Simulation summary

Compound  Space group  Case  Functional  Remark  Result
ordered CuGa0.5Al0.5O2  No. 58  -4.5% biaxial strain parallel to (001)  DFT-PBEsol  doubtful  hole effective mass m_h* harmonically averaged over directions 1.661 m0
cubic lanthanum aluminum oxide  No. 221  -  PBE+D3(BJ)  doubtful  hole effective mass m_h* harmonically averaged over directions 0.852 m0
LiScH2F2  No. 160  -  optB88-vdW  -  hole effective mass m_h* harmonically averaged over directions 1.971 m0
GeSi4  R3m  -0.75% biaxial strain in the (0001) plane  DFT-PBEsol  -  hole effective mass m_h* harmonically averaged over directions 0.193 m0; E_strained − E_unstrained 1.628 meV per atom; average in-plane stress (σ_xx + σ_yy)/2 (tensile > 0) -1.640 GPa
ordered Sn0.25Si0.75O2  No. 65  -  DFT-PBEsol  -  hole effective mass m_h* harmonically averaged over directions 1.330 m0
InCu2ScO4  No. 12  under biaxial strain of -3% in the (001) plane, other dimensions fixed  DFT-PBE  doubtful  hole effective mass m_h* harmonically averaged over directions 2.903 m0
SnHf2Sr3O9  No. 123  +5.4% shear deformation between [110] and [001]  DFT (r2SCAN)  -  hole effective mass m_h* harmonically averaged over directions 1.361 m0
TiSiO4  Cmmm  on the lattice of SnSiO4  WC  -  hole effective mass m_h* harmonically averaged over directions 1.706 m0